Calculated properties

the study of a defect in HSE06 (with r²SCAN's lattice and size correction) predicts that Ru replacing Sc in Sc6WO12 (scandium tungsten oxide) [R-3, rhombohedral] has a depth of the defect donor level from the conduction band edge (HSE06 hybrid functional) of 2.01 eV, a defect acceptor charge transition level (CTL) relative to EV from the HSE06 hybrid functional of 3.79 eV and a deepest defect transition level measured from the nearer of the VBM and CBM (HSE06) of 2.01 eV.

r²SCAN+rVV10 predicts that the (11-20) surface of Pd3Se8 (palladium selenide) [R-3, rhombohedral] has a work function Φ of 5.2 eV.

r²SCAN predicts that the (210) FeB-type HfSi surface [Pnma, orthorhombic] (remark: on (210), next to Hf) has a r²SCAN barrier height ΔE‡ for dissociating adsorbed H2 of 0.58 eV, a DFT-r2SCAN reaction barrier for H2 dissociation starting from the free molecule and clean surface of 0.208 eV and a r2SCAN transition-state energy for H2 dissociation of 0.21 eV.

r²SCAN predicts that Ru2Rh3 [C2/m] has a D_calc of 12.45 g cm⁻³, an energy above the convex hull of competing phases of 44 meV atom⁻¹, an atomization energy per atom of 5.75 eV per atom and a total DOS at the Fermi energy of 1.08 per eV per atom.

r²SCAN, for its lowest face predicts that CaNiSiN [P4/nmm] has a γs of 0.93 J m-2 and a work function Φ of 2.08 eV.

r²SCAN gives the (121) surface of Ti-Ru-Al compound Ti5Ru6Al [Immm, orthorhombic] a work function Φ of 4.0 eV.

r²SCAN gives Pt6CuGa [Fm-3m] a calculated electronic band gap of 0.0 eV.

r²SCAN+rVV10 predicts that the (110) surface of SrZr3N4 [Pm-3m] has a surface energy γ of 1.1 J m-2.

r²SCAN predicts that the (100) surface of Mg2VN3 [Cmc21] has an E_vac − E_VBM of 4.4 eV.

HSE gives N1 Pr3 Se3 [Pnma, orthorhombic] (remark: 4f levels left out) a calculated smallest direct band-gap energy Eg,dir of 1.68 eV.

r²SCAN gives the (100) surface of Tb-Al compound TbAl4 [Imma, orthorhombic] a surface energy γ of 1.2 J m-2.

r²SCAN+rVV10 gives Ga7AlO12 (gallium aluminum oxide) [P-1, triclinic] an energy separation to the next conduction band at the CBM of 3.08 eV, a smallest separation ΔE_min to the next band for near-edge hole states of 0.02 eV, a mh* along the lightest direction of 2.53 mₑ, a largest principal effective mass of holes of 9.18 mₑ, a splitting between the spin-up and spin-down valence band maxima of 0.00 eV and a separation ΔE between the top valence band and the next lower band at the hole band edge of 0.07 eV.

r²SCAN+rVV10 predicts that Y3ZrO (yttrium zirconium oxide) [Pm-3m, cubic] has an average volume per atom of 23 Å3/atom.

r²SCAN+U+rVV10 gives the (0001) surface of ungemachite (K3Na8Fe(NO3)2(SO4)6·6H2O) an E_vac − E_VBM of 5.4 eV.

r²SCAN predicts that the (110) surface of SnSi26C27 [F-43m] (remark: may be polar) has a surface energy γ of 3.1 J m-2.

r²SCAN+rVV10 predicts that Th3P4-type U3Sb4 has an elongation of the equilibrium crystal shape of 1, a flatness of the equilibrium crystal habit of 1, a weighted surface energy γ̄ (Wulff shape) of 1.07 J m-2, an energy of formation for a particle 5 nanometres in size of -0.363 eV per atom, an equilibrium morphology sphericity of 0.98 and an area fraction of {100} facets in the Wulff shape of 1.3 %.